r²SCAN gives tetragonal TiTaRu2 (P4/mmm) (+1% biaxial (001) strain at constant perpendicular cell length) (remark: doubtful: the average over energy may be far from the value at the Fermi level itself, and can even change the other way) an electronic DOS in a window of about ±0.2 eV centered on the Fermi energy of 0.774 states/eV per atom. LDA predicts that trigonal YMoSe3 (P3m1) has an electronic DOS in a window of about ±0.2 eV centered on the Fermi energy of 0.881 states/eV per atom and a maximum atom-resolved spin moment of 0.000 Bohr magnetons. GGA-PBEsol predicts that rock-salt YSb (Fm-3m) (6 GPa) has an electronic DOS in a window of about ±0.2 eV centered on the Fermi energy of 0.150 states/eV per atom, a m.p. of 2301 K and an average Fermi velocity of 8.070 10⁵ m/s. In the lab, YSb (cubic, Fm-3m) at ambient pressure shows a melting point of 2310 °C. LDA gives trigonal NbSi3C4 (P3m1) an electronic DOS in a window of about ±0.2 eV centered on the Fermi energy of 0.321 states/eV per atom. r2SCAN+SOC gives B2 ScMg an electronic DOS in a window of about ±0.2 eV centered on the Fermi energy of 1.060 states/eV per atom and an average Fermi velocity of 3.768 10⁵ m/s. GGA-PBEsol predicts that NbW7 (Im-3m) has an electronic DOS in a window of about ±0.2 eV centered on the Fermi energy of 0.441 states/eV per atom. GGA-PBE gives tetragonal WAg3 (I4/mmm) an electronic DOS in a window of about ±0.2 eV centered on the Fermi energy of 0.983 states/eV per atom and an average Fermi velocity of 2.185 10⁵ m/s. PW91 gives monoclinic Sb2FeAlO6 (C2/m) an electronic DOS in a window of about ±0.2 eV centered on the Fermi energy of 0.297 states/eV per atom and a DOS spin polarization near EF of -62.46 %. LDA gives ZrTi3Si4 (Pm) (+2.4% biaxial strain in the (001) plane) an electronic DOS in a window of about ±0.2 eV centered on the Fermi energy of 0.320 states/eV per atom. LDA gives trigonal TiNb3Al2C2 (P3m1) (+2.4% biaxial (0001) strain at constant perpendicular cell length) an electronic DOS in a window of about ±0.2 eV centered on the Fermi energy of 0.427 states/eV per atom. r²SCAN predicts that InBSb2 (P-4m2) (-1.5% uniaxial strain along [001]) (remark: doubtful) has an electronic DOS in a window of about ±0.2 eV centered on the Fermi energy of 0.067 states/eV per atom. revPBE predicts that Pb3C2Ge (I-4m2) has an electronic DOS in a window of about ±0.2 eV centered on the Fermi energy of 0.249 states/eV per atom. WC gives orthorhombic AuPdIn8 (C222) (remark: doubtful: the k-mesh, or the interpolation on it, may be too coarse) an electronic DOS in a window of about ±0.2 eV centered on the Fermi energy of 0.455 states/eV per atom. LDA predicts that Nb2W2Mo (Cm) (+3% biaxial strain in the (001) plane) has an electronic DOS in a window of about ±0.2 eV centered on the Fermi energy of 0.551 states/eV per atom. rSCAN predicts that NiAs-type MoN (P63/mmc) has an electronic DOS in a window of about ±0.2 eV centered on the Fermi energy of 0.437 states/eV per atom and an average Fermi velocity of 7.345 10⁵ m/s. GGA-PBEsol gives tetragonal TiWAl6 (P4/mmm) an electronic DOS in a window of about ±0.2 eV centered on the Fermi energy of 0.346 states/eV per atom, a modulus of rigidity (Hill average) of 97.21 GPa, a Young's modulus (Voigt–Reuss–Hill average) of 234.2 GPa, a C11 of 222.3 GPa, a C12 of 121.9 GPa and a C13 of 55.99 GPa.